Calculated properties

r²SCAN on r²SCAN+rVV10 geometries gives a surface Hf atom (bonded to 4 O and 3 Cl, and to O of the adsorbate; 1.9 Å below the adsorbate-free surface's top heavy atom) beside intact adsorbed HCOOH on chlorinated monoclinic HfO2(-111), with 2.3 terminal Cl and 6.9 bridging Cl per nm² (coverage 0.76 per nm²) a Bader charge of Hf (ground state) of 2.61 e and a Bader charge of Hf (with the core hole, counting its charge) of 2.70 e.